zinc-blende gallium(III) phosphide, Re-on-Ga substitution by DD-RSH-CAM => distance from the Re atom to its nearest neighbour, P (charge +1) 2.29 Å, displacement of the Re atom from the lattice site (charge +1) 0.05 Å, distance from the Re atom to its nearest neighbour, P (charge 0) 2.28 Å, displacement of the Re atom from the lattice site (charge 0) 0.03 Å, distance from the Re atom to its nearest neighbour, P (charge -1) 2.27 Å, displacement of the Re atom from the lattice site (charge -1) 0.09 Å